Calculated properties

Calculations on Al substituting for Ti (site 4 of 4) in TiO2 (space group C2) (25% Al) with DFT (PBE) yield a cell parameter a of 8.749 Å, a b-axis length of 13.57 Å, a c of 5.603 Å, a mean dopant-site bond length (CN = 4) of 1.766 Å and a relative change in volume per atom of 1.163 %.

With DFT (PBE), we obtain for a (112̄0) slab of ordered Mg₀.₅Zn₀.₅O (space group No. 156) (4.9 Å slab) an ionization energy of 5.52 eV.

Calculations on a (112̄0) slab of CGePb₂ (space group No. 160) (6.1 Å slab) with PBE+D3 yield a theoretical electronic band gap of 0.00 eV.

Calculations on a Br-for-Se substitution (Br_{Se}) in CdI2-type platinum diselenide (-1.5% biaxial strain in the (0001) plane, 1/18 doping) with DFT (PBE) yield a DOS near EF (about ±0.4 eV) of 0.290 states/eV per atom.